DFT results

LAK gives an InAlPSb(11-20) slab (#156) (8.5 Å thick film) an ionization energy of 5.36 eV. HISS predicts that an ordered CdS0.6Te0.4(11-20) slab (#160) (8.6 Å thick film) has an ionization energy of 6.30 eV. HSE06 gives a CsPO2H2(001) slab (#62) (11.9 Å thick film) an ionization energy of 6.44 eV. r2SCAN gives a (010)-oriented surface of TeO2 (tellurium dioxide) (#46) (13.1 Å thick film) an ionization energy of 7.09 eV. LDA predicts that the (100) surface of tetragonal TlS (I4/mcm) (3.8 Å film) has an ionization energy of 5.54 eV. BEEF-vdW predicts that a LiSrAs(010) slab (#62) (9.0 Å thick film) has an ionization energy of 3.38 eV. SCAN+rVV10 gives the (100) surface of Al2O3 (Cmc21) (19.4 Å film) an ionization energy of 8.97 eV. sX-LDA gives a Be3ZnCd2Se3Te3(10-10) slab (#157) (12.2 Å thick film) an ionization energy of 6.05 eV.